[DFT (PBEsol)] Hf3O (No. 167), (10-11)-oriented surface: E_surf = 2.3 J/m2
[TASK] BeLiAs (No. 129): calculated difference between the minimum direct gap and the fundamental gap with the TASK functional = 0.36 eV
[r2SCAN+rVV10] InSiAs (Imm2): volume = 25 Å3/atom
[DFT (r2SCAN)] Sc3GaN2 (P63/mmc): modulus of rigidity = 101 GPa, Young's modulus = 244 GPa
[Meep, on r2SCAN+U with the gap of HSE06] V5Cs2O13 (No. 107): WGP extinction ratio at 248 nm = 11.4 dB, pass-axis transmittance of the wire grid at 248 nm = 67 %
[DFT (r2SCAN)] Co10Mo2Y (No. 71): net magnetic moment μ = 1.2 μ_B/atom [experimental value: Co10Mo2Y (ThMn12 type, I4/mmm): saturation moment per atom = 1 μB (average per 3d transition metal atom)]
[r2SCANh] Nb4Sr5O15 (No. 165): net magnetic moment μ = 0.0 μ_B/atom
[DFT-LDA] SnY4Te3 (No. 65): crystal density = 6.43 g cm⁻³, decomposition energy (negative if stable) = 7 meV atom⁻¹, DOS at the Fermi level = 0.38 per eV per atom
[DFT (r2SCAN)] HfCaN2 (No. 166): max. principal κ_L (300 K, BTE, r2SCAN) = 16.83 W m-1 K-1
[DFT (r2SCAN)] calcite-type gallium borate: aa component of the lattice thermal conductivity tensor at room temperature (BTE with r2SCAN force constants) = 16.91 W m-1 K-1, b-axis κ_l at room temperature obtained by solving the BTE with the r²SCAN functional = 16.91 W m-1 K-1, κ_L along c at room temperature (r2SCAN-BTE) = 17.49 W m-1 K-1, phonon MFP at 50% of cumulative κ_L at room temperature from the Boltzmann transport equation with r2SCAN = 38.7 nm, direction-averaged phonon thermal conductivity of the isotopically pure crystal at room temperature from the Boltzmann transport equation with r2SCAN = 17.44 W m-1 K-1, four-phonon scattering fraction for heat-carrying modes at room temperature from the Boltzmann transport equation with r2SCAN = 3.0 %
[DFT (r2SCAN)] KSbB2O6 (No. 9): ΔE_f = -2.2 eV per atom
[DFT (r2SCAN)] defect-spinel aluminium sulfide: max. principal κ_L (300 K, BTE, r2SCAN) = 6.16 W m-1 K-1
[r2SCAN's bands fitted to HSE06's (with spin-orbit coupling)] Ag2HgGeSe2S2 (C2): energy gap E_g of the band structure used, at the HSE06+SOC level = 0.89 eV
[DFT (r2SCAN)] Ag3Pd4 (No. 166): volume = 16 Å3/atom
[r2SCAN+rVV10] Zn3MgO4 (No. 8): ΔE_f = -2.0 eV per atom
[DFT (r2SCAN)] Sr3Na2I8 (No. 12): bulk modulus = 10 GPa